r2SCAN gives monoclinic Cu4CoSi2S7 (C2, no. 5) (remark: not the ground state) a mean atomic volume of 17.5 Å³/atom. r2SCAN gives trigonal CsNaCd2Sb2 (P-3m1, no. 164) a cell length a of 4.879 Å and a c of 9.565 Å. PBEsol predicts that tetragonal FeRh5Ga4(110) (P4/mmm, no. 123) (8.4 Å film) has an electron work function of 4.92 eV. HSEsol gives monoclinic MnPt2Se6 (C2/m, no. 12) a magnetic moment of 0.33 μ_B/atom. r2SCAN predicts that Na on a lattice site in bcc V (1 in 32) has a cell length a of 3.000 Å, a mean distance between the dopant and its 8 nearest neighbours of 2.735 Å and a volume change per atom of 1.732 %. r²SCAN-L gives Sb incorporated on the P sublattice in hexagonal CaAuP (P63/mmc, no. 194) (1 in 8) a substitution energy E_sub of 0.53 eV. LDA gives the (110) surface of V3Cr5 (P4/mmm) (4.0 Å film) (remark: doubtful: it includes the strain energy of another functional's geometry) a surface formation energy of 3.58 J m⁻². PBEsol predicts that Ge substituting for Ga in GaNbO4 (I-4) (1 in 4) has a total magnetization of the cell of 1 μB and a maximum atom-resolved spin moment of 0.265 μB.